DFT results

formula	space group	system	method	result	measured
hexagonal CuO	No. 194	pressure: 2 GPa	PBE+D3(BJ)	a-axis length 3.201 angstrom; lattice constant c 16.27 angstrom; calculated density 5.489 g/cm3; average nearest-neighbor distance ⟨d<sub>NN</sub>⟩ 1.849 angstrom; shortest bond length from O to its first coordination sphere 1.848 angstrom; longest center-to-vertex distance in the O coordination polyhedron 1.849 angstrom	CuO (C2/c) at ambient pressure: density = 6.35 g/cm³ (298 K)
orthorhombic LiMoPO<sub>5</sub>	No. 62	-	DFT (LDA)	E<sub>f</sub> -2.4 eV atom⁻¹	-